Task: estimate the hybrid DFT (HSE06) result for I$_{6}$In$_{2}$Zr [No. 148] (remark: doubtful: the run may have ended in a false, metastable or unconverged electronic or spin state).
Answer: calculated band-gap energy 1.95 eV

Task: estimate the MACE-MPA-0+D3(BJ) (machine-learned potential) result for the Si$_\text{As}$ defect in Al$_{3}$As$_{2}$Ga$_{3}$Sb$_{4}$ [No. 25] (1-in-8 replacement).
Answer: substitution energy 1.10 eV

Task: estimate the DFT (r2SCAN) result for a (001) slab of Au$_{2}$ScSi [No. 63] (3.5 Å thick layer).
Answer: average DOS within approximately ±0.2 eV of the Fermi level 0.755 states/eV per atom

Task: estimate the MACE-MPA-0 (machine-learned potential) result for OZr$_{2}$ [No. 58] (remark: doubtful: it relaxed to a cell whose proportions differ from the given one's by over 8%).
Answer: elastic stiffness constant C$_{44}$ 94.09 GPa, VRH Poisson's ratio 0.368, speed of sound (longitudinal, polycrystalline) 6.092 km s⁻¹, polycrystalline shear wave velocity 2.784 km s⁻¹ and Debye temperature (elastic) 367.2 K

Task: estimate the SOGGA result for the (001) surface of NiBi2O6 [P42/mnm] (9.8 Å film) (remark: doubtful: it includes the strain energy of another functional's geometry).
Answer: E$_{surf}$ 1.10 J m-2

Q: What does r2SCAN+D3(BJ) give for the Se$_\text{O}$ defect (next to 1 Ir) in Ba$_{2}$IrO$_{4}$ [No. 139] (1-in-20 replacement)?
A: The substitution energy is 3.01 eV.

Task: estimate the hybrid DFT (HSE06) result for the Hf$_\text{Zr}$ defect in BI$_{12}$Zr$_{6}$ [No. 148] (1-in-12 replacement) (remark: doubtful: the average over energy may be far from the value at the Fermi level itself, and can even change the other way).
Answer: average DOS within approximately ±0.4 eV of the Fermi level 0.149 states/eV per atom

Q: What does mBEEF give for Hf$_{2}$Pd$_{12}$ScTi [No. 139]?
A: The formation energy from the elements is -0.91 eV per atom.

Task: estimate the PBEsol+DMFT result for a (10$\bar{1}$1) slab of FeRh$_{4}$Si$_{2}$ [No. 166] (6.9 Å thick layer).
Answer: largest lasting magnetic moment of any d shell in the paramagnetic regime 2.813 Bohr magnetons and largest instantaneous d-shell magnetic moment 2.979 Bohr magnetons

Task: estimate the DFT (PBEsol) result for a (001) slab of CoF$_{4}$Rb$_{2}$ [No. 139] (6.8 Å thick layer).
Answer: average DOS within approximately ±0.2 eV of the Fermi level 0.756 states/eV per atom, spin polarization ratio near the Fermi energy -100 % and maximum local spin moment 2.611 Bohr magnetons

Q: What does DFT (LDA) give for a (001) slab of rock-salt SeSn [No. 225] (14.9 Å thick layer) (remark: doubtful: it includes the strain energy of another functional's geometry)?
A: The E$_{surf}$ is 0.33 J m-2.

Task: estimate the MACE-MPA-0 (machine-learned potential) result for Au substituting for Sn in Cu2HgSnTe4 [I-42m] (1 in 4).
Answer: substitution energy 0.87 eV

Q: What does N12 give for Co$_{3}$Fe$_{3}$Ni$_{2}$ [No. 69]?
A: The average DOS within approximately ±0.4 eV of the Fermi level is 1.127 states/eV per atom, the spin polarization ratio near the Fermi energy is -28.80 % and the maximum local spin moment is 2.510 Bohr magnetons.

Task: estimate the hybrid DFT (HSE06) result for Li$_{3}$O$_{4}$V [No. 13].
Answer: average distance between V and its 4 nearest neighbours 1.780 Å

Q: What does TASK give for a (100) slab of PdRb$_{2}$Se$_{2}$ [No. 71] (5.7 Å thick layer)?
A: The electron work function is 2.63 eV.

Task: estimate the HISS result for a (100) film of Na3H2I (about 9 Å thick (on the ordered crystal's own axes), with K for the outermost Na).
Answer: calculated direct gap E$_{g}$,dir 4.245 eV

Q: What does DFT (LDA) give for a (001) slab of InLaSc [No. 129] (7.8 Å thick layer) (remark: doubtful: it includes the strain energy of another functional's geometry)?
A: The E$_{surf}$ is 0.69 J m-2.

Task: estimate the DFT (r2SCAN) result for Ru3Co3Rh2 [Pmm2].
Answer: magnetic moment per atom 0.81 μ_B/atom

Task: estimate the PBEsol+DMFT result for Cu$_{2}$O$_{3}$ [No. 65].
Answer: largest lasting magnetic moment of any d shell in the paramagnetic regime 0.353 Bohr magnetons and largest instantaneous d-shell magnetic moment 1.025 Bohr magnetons

Task: estimate the hybrid DFT (HSE06) result for Bi$_{2}$PbPo$_{4}$ [No. 166] (remark: doubtful: the gap is so narrow that the bands may be inverted).
Answer: average electron effective mass 0.06 m_e

Q: What does hybrid DFT (HSE06) give for the V$_\text{F}^{0}$ defect in F$_{6}$FrOs [No. 148] (24-atom simulation cell, with respect to the elemental phases) (remark: doubtful: it includes the strain energy of another functional's geometry)?
A: The formation energy is 4.07 eV.

Q: What does DFT (LDA) give for a (101) slab of Ba$_{3}$Mg$_{2}$Zn [No. 123] (11.7 Å thick layer)?
A: The calculated band-gap energy is 0.00 eV.

Task: estimate the hybrid DFT (HSE06) result for the Ge$_\text{Nb}$ defect in cubic perovskite BaNbO$_{3}$ [No. 221] (7.14% Ge doping).
Answer: average DOS within approximately ±0.4 eV of the Fermi level 0.202 states/eV per atom

Q: What does r2SCAN+D3(BJ) give for Ga$_{4}$Se$_{3}$Te [No. 186]?
A: The formation energy from the elements is -0.59 eV per atom.

Q: What does DFT (PBEsol) give for the Mn$_\text{V}$ defect (next to 12 Co) in Co$_{7}$V$_{3}$ [No. 12] (1-in-9 replacement)?
A: The average DOS within approximately ±0.4 eV of the Fermi level is 1.120 states/eV per atom, the spin polarization ratio near the Fermi energy is 8.72 %, the M$_{tot}$ per cell is 2.681 Bohr magnetons and the maximum local spin moment is 2.252 Bohr magnetons.

Q: What does PBEsol+DMFT give for the Ge$_\text{C}$ defect (next to 6 Cr) in CCrGaTa [No. 164] (1-in-8 replacement) (remark: doubtful: the result may owe much to the strain of another method's geometry)?
A: The largest lasting magnetic moment of any d shell in the paramagnetic regime is 0.939 Bohr magnetons and the largest instantaneous d-shell magnetic moment is 2.226 Bohr magnetons.

Q: What does BEEF-vdW give for Mo$_{5}$Nb$_{4}$Ta [No. 123]?
A: The average DOS within approximately ±0.2 eV of the Fermi level is 0.667 states/eV per atom.

Q: What does DFT (PBEsol) give for the Sn$_\text{Si}$ defect (next to 4 Ge, 1 Mo, 1 Si and 4 W) in GeMoSi$_{3}$W [No. 99] (1-in-12 replacement)?
A: The average DOS within approximately ±0.4 eV of the Fermi level is 0.175 states/eV per atom.

Q: What does DFT (PBEsol) give for AsSc$_{2}$ [No. 129]?
A: The elastic stiffness constant C$_{33}$ is 218.5 GPa, the elastic stiffness constant C$_{44}$ is 58.63 GPa, the VRH Poisson's ratio is 0.227, the speed of sound (longitudinal, polycrystalline) is 6.036 km s⁻¹, the polycrystalline shear wave velocity is 3.588 km s⁻¹ and the Debye temperature (elastic) is 441.6 K.

Measurements on AgCl (Fm-3m) find an ionisation energy of 6 eV (photoemission threshold).
Task: estimate the hybrid DFT (HSE06) result for a (100) slab of AgCl [No. 136] (10.6 Å thick layer).
Answer: valence band maximum below the vacuum level 6.98 eV

Q: What does DFT (r2SCAN) give for Mn3Ru2CoAs3 [Amm2]?
A: The magnetic moment per atom is 1.28 μ_B/atom.

Q: What does r2SCAN+rVV10 give for CdGe$_{2}$Re$_{3}$ [No. 191]?
A: The V/N is 17.7 Å3/atom.